crystal, symmetry, theory, result
barium chromium tin sulfide (BaCr₂SnS₅), I4/mmm, r²SCAN, maximum local magnetic moment 2.52 Bohr magnetons; magnetic polarization J 0.00 T; absolute value of the spin polarization at E_F 0.00 %; magnetic energy difference ΔE = E_other − E_FM (lowest-energy other order) -23 meV per magnetic atom
tantalum copper carbide (Ta₄CuC), Pm, r²SCAN, ρ 14.83 g cm⁻³; formation energy ΔE_cp relative to the most competing phases 54 meV/atom; crystal binding energy relative to isolated atoms 7.52 eV atom⁻¹; DOS at the Fermi level 0.59 per eV per atom